Formula	Symmetry	System	Functional	Remark	Result
parallel bilayer of GaSe-type AlSe on HfSe2 in AbC BccB stacking	-	site letters run upward, cations lowercase and anions uppercase, layers constrained to equal in-plane lattice constants	DFT (LDA)	not checked against measurements	energy relative to AbC AbbA stacking 20.95 meV per unit cell; van der Waals gap (distance between facing atomic planes) 3.127 Å; electrostatic potential of the top vacuum region relative to the bottom one 51.5 mV; rigid-layer shear mode frequency 11.0 cm⁻¹; rigid-layer breathing mode frequency 29.2 cm⁻¹
aqueous Si-C hydrolysis of low-k OSG (cluster model SiF3-CH3)	-	1 extra explicit H2O, pure water with no added etchant, stepwise via adduct	ωB97M-V/SMD//B3LYP-D4	this method missed its lab check	ΔG(separated reactants → intermediate adduct) at 25 °C 31.2 kJ mol⁻¹; G_rel of TS2 (Si–C scission + 2 H transfers, 25 °C, zero at isolated reactants) 163.8 kJ mol⁻¹
t-HfO2 (112) slab in vacuum (P42/nmc, 8 cation layers)	-	indexing cell: 3.6 × 3.6 × 5.2 Å, surface substitution: 3 O by 2 N, substitutions per face: 1 per 36 Å² cell	LDA on r²SCAN+rVV10 geometries	not checked against measurements; it may have no barrier to the lower form; only metastable	surface formation energy (mean of both faces, relative to the crystal and free NH3 and H2O at 0 K) 3.79 J/m^2; energy with respect to the bulk monoclinic (P21/c) phase and isolated NH3 and H2O molecules at 0 K 1188.4 meV per cation; abs(E_vac(top face) − E_vac(bottom face)) 0.01 eV
InAl3As4	P-43m, no. 215	Gd dopant on an Al site, ordered alloy, elemental reference states for all atomic chemical potentials	DFT-HSE06	the guest's 4f shell is frozen; not checked against measurements	defect formation energy E^f for a mid-gap Fermi level -0.34 eV; favoured charge state with the Fermi energy at the middle of the band gap 0.00 e; formation energy (charge 0, Fermi level at VBM) -0.34 eV
amorphous indium zinc oxide with an atomic In:Zn ratio of 1:5	-	12 In atoms, defect-free quenched configuration #6	DFT-r2SCAN	not checked against measurements; a learned potential made the glass	rms deviation of per-atom initial-state In 1s shifts from their mean 0.23 eV; minimum initial-state ΔBE(In 1s) referenced to the average BE -0.40 eV; maximum initial-state In 1s binding-energy shift relative to the mean over these atoms 0.39 eV
P63mc 4H-SiC with 0.781% substitution of Si by N (3.8×10²⁰ cm⁻³)	-	periodic neutral impurity centers of C_1h symmetry, pseudo-cubic site with a first shell of 4 C, pristine r2SCAN lattice vectors, non-SOC calculation	TASK on r²SCAN geometries	not checked against measurements; another form is close in energy, and other methods may prefer it	relative conduction band velocity at E_F assuming one electron per dopant (doped over undoped, with the dopant-array band-folding correction) 0.91; unfolded conduction-band spectral weight at the Fermi level expected for one electron per dopant 83 %; N character of the CB (at E_F for 1 e⁻ per dopant) 3.3 %; host CB weight on the substitution site before doping (at E_F for one electron per dopant) 0.4 %
SnSSe (S/Sn/Se, bottom to top) atop monolayer ZrSe2, AbC BaC stacking	-	site letters run upward, cations lowercase and anions uppercase, layers constrained to equal in-plane lattice constants	r²SCAN+rVV10	not checked against measurements	relative energy ΔE (reference: AbC AcB stacking) 10.30 meV per unit cell; van der Waals gap (distance between facing atomic planes) 3.117 Å; electrostatic potential of the top vacuum region relative to the bottom one 208.1 mV; rigid-layer shear mode frequency 13.7 cm⁻¹; rigid-layer breathing mode frequency 29.5 cm⁻¹; electron transfer from the bottom layer to the top layer 3.17 ×10¹² cm⁻²
SiO2 on (001)-oriented Si (structure model 3)	-	Si dangling bond (backed by three Si, a centre of the Pb family) with added Br near the interface, 0.9 Å from interface 1 on the Si side	DFT-r2SCAN	one site in one model; shallow levels aren't counted; a lower structure may be missing	stable charge q for E_V ≤ E_F ≤ E_C of Si 0.00 e
C	Fd-3m, no. 227	complex formed by a single vacancy and a substitutional N dopant, total magnetization (μB): 2 for q = -1, 1 for q = -2	DFT-r2SCAN	from an extrapolated curve; such values missed their lab check	reorganization energy in charge state -2, from the optimized geometry of charge state -1 0.10 eV; Huang–Rhys factor for lattice relaxation after the charge-state change -1 → -2, evaluated in charge state -2 1.2
H interstitial in 5:1:3 (In:Ga:Zn) amorphous In-Ga-Zn oxide	-	hydrogen forming a hydroxyl on oxygen bound to Ga, In and Zn at 1.97, 2.16 and 2.35 Å, closest other O 1.68 Å from H, charge state +1	DFT-r2SCAN	a learned potential made the glass; this method's wavenumbers just missed their lab check	ν_O-H (harmonic) 3181 cm⁻¹; O-H bond length 0.994 Å; net Bader charge of H 0.62 e
clean Ru(0001)	-	N atom (bonded to 2 C and Ta, and to Ru of the surface; one of 2 alike) of intact adsorbed Ta(NtBu)(NEt2)3, areal coverage of 0.63 per square nanometer	r²SCAN on r²SCAN+rVV10 geometries	-	N Bader charge (ground state) -1.15 e; Bader charge of N with the core hole (hole charge included) -1.16 e; Bader electrons gained by the adsorbate upon core-hole creation (overestimates the charge transfer) 0.69
BN	F-43m	Mg on B's site next to Si on B's site, charge +1, spin 1/2, about Cs symmetry, nucleus: N with 4 B at 1.56 to 1.57 Å, 2.31 Å from the atom with the most spin, mean of 2 alike	DD-PBE0 on HSE06 geometries	-	¹⁴N isotropic hyperfine coupling constant 5.56 MHz; ¹⁴N anisotropic hyperfine constant b (A∥ = a + 2b) 4.91 MHz; C_Q(¹⁴N) 0.61 MHz; ∫(ρ↑ − ρ↓) dV over the atom's Voronoi cell 0.076 electrons
non-crystalline In–Ga–Zn oxide with [In]:[Ga]:[Zn] = 1:3:2	-	O atom (bonded to 3 Ga and 1 Zn; to 2 Ga and 1 Zn without the defect; 3.77 Å from the defect) at interstitial H (charge +1; as a hydroxyl; nearest metals Ga at 2.4 Å, Zn at 2.6 Å, In at 3.0 Å, Ga at 3.1 Å and Zn at 3.3 Å)	LAK on r²SCAN geometries	such values missed their lab check; a learned potential made the glass	nuclear quadrupole coupling constant C_Q of ¹⁷O 2.78 MHz
O vacancy near the o-Hf0.5Zr0.5O2(100)/a-Al2O3 interface	-	0.0 Å deep in a-Al2O3, measured from interface 1	HISS	one site in one model; the glass itself may hold the carrier; the same calculation in HSE06 missed its lab check	trap level E_t(0/-1) referenced to E_V of orthorhombic Hf0.5Zr0.5O2 6.00 eV
N adatom on bare RuO2(110)	-	-	transition-state theory on r²SCAN+rVV10 with rev-vdW-DF2's prefactor	this method missed its lab check on barriers; the adatom is metastable, as it's lower once it enters or rearranges the surface; the slab's magnetism may be an artefact; the prefactor is assumed, and may be tenfold off	single-path hopping rate in the most favorable direction at 25 °C 8.3e-15 s⁻¹; single-path hopping rate in the most favorable direction at 100 °C 1.9e-09 s⁻¹; single-path hopping rate in the most favorable direction at 250 °C 0.0026 s⁻¹; single-path hopping rate in the most favorable direction at 400 °C 6.5 s⁻¹
wurtzite ZnO with Ca on 25% of the cation sites	-	(0001) film at +2% biaxial strain, one quasi-random Zn36Ca12O48 cell, single domain	DFT (LDA)	not checked against measurements	e33 2.00 C m⁻²; e31 -0.54 C m⁻²; e15 -0.35 C m⁻²; clamped-film piezoelectric coefficient e31,f -2.08 C m⁻²
aqueous cleavage of the Si-O bond of Si(OH)2-O in the ring Si(OH)2O(SiH2O)3 (a cluster model of SiO2) by HF with H3PO4	-	associative reaction path, 1 M etchant as a preformed complex, 3 added explicit waters	ωB97M-V/C-PCM//B3LYP-D4	this method missed its lab check; the change with temperature is unreliable	log10 of the per-bond transition state theory rate in s⁻¹ at 80 °C with 1 M preformed etchant complex 1.3; log10 of the per-bond transition state theory rate in s⁻¹ at 160 °C with 1 M preformed etchant complex 1.3
an O dangling bond (backed by one Si) with added H near the interface of amorphous SiO2 on monolayer MoS2	-	1.1 Å into the amorphous SiO2 from interface 1	HSE06+D3(BJ)	one site in one model; a lower structure may be missing; this method missed its lab check	passivation reaction energy (negative if exothermic) exchanging atoms with H2 molecules at a Fermi level at mid-gap of monolayer MoS2 -2.13 eV
the gas-phase protolysis WH2Cp2 + HBr → WHCp2Br + H2	-	-	ωB97X-D3(BJ)	-	ΔS‡(298 K, 1 bar) relative to separated reactants on the singlet surface -134.7 J/(mol K); ΔE_ZPE (singlet TS minus separated reactants) 2.8 kJ mol⁻¹
dissociation of adsorbed CH3C into adsorbed CH3 and adsorbed carbon on the Si-terminated HfSi(210) surface (axis setting b < c < a)	-	-	harmonic transition-state theory on optB88-vdW//rev-vdW-DF2	the same calculation in rev-vdW-DF2 missed its lab check on barriers; the surface itself rearranges	common logarithm of the rate constant of the back reaction in s⁻¹ per site, at 300 °C and unit coverages 4.6
P out-diffusion at the Al-terminated γ-TiAl(110) surface	-	indices of the four-atom cell, 1.5 P atoms/nm², from its most stable site up to 2.15 Å deep to that on the surface	BEEF-vdW on rescaled rev-vdW-DF2 geometries	not checked against measurements; the saddle leads to a state with a displaced host atom; not the effective barrier, as the route passes a lower minimum that would trap the atom	transition-state energy relative to the initial state, excluding zero-point energy 0.33 eV
monoclinic ZrO2	P21/c	Ga on Zr's site, charge -1	HSE06 (partly with r²SCAN force constants) + T-matrix	not checked against measurements; the defect's scattering is probably a little low; a charged defect's resonance can depend on the cell's size; the host's anharmonic force constants fit less well than usual	f_res,min from the phonon scattering phase shifts, sharp or broad resonance 3.0 THz
Rh	Fm-3m	kink in the B step (close-packed, with a triangular microfacet) on the (111) surface, unreconstructed, from the vicinal (17 19 9) surface with kinks 12.0 Å apart and terraces 7.7 Å wide, for the Rh atom with 10 neighbours within 3.20 Å	DFT-PBEsol	-	outward displacement from the bulk position normal to the vicinal surface 0.03 Å; average relative bond-length change Δd/d_bulk -0.1 %; centre of the occupied d band (ε_d − E_F) -2.72 eV
P_Ti at the coincidence-site interface between C54 TiSi2(001) and WC-structure TaN(0001) terminated by Ta	-	area per solute 1.38 nm², commensurate at 7:19 surface cells, twist angle of 4.2°, in-plane strains of -1.2% and -1.8% in TaN, lattice axes labelled a < b < c	DFT-PBEsol	the same calculation in r2SCAN missed its lab check; an idealized interface, with no sites tried inside the TaN; may depend strongly on the coverage; the conductor would break within itself first	change in Griffith work of interfacial separation per solute atom (Rice-Wang, negative if embrittling), solute on the TiSi2 fracture surface -0.47 eV